Formula	Symmetry	System	Functional	Remark	Emission width at 300 K (hole capture at charge -1) [eV]
As4Ga2MgSn	#121	V_Ga center	r2SCAN+rVV10 with HSE06 band edges	further charges may be stable	0.28